HSE06@PBE run on anti-Ruddlesden–Popper Ca4As2O (I4/mmm) finished: theoretical lowest direct bandgap = 2.416 eV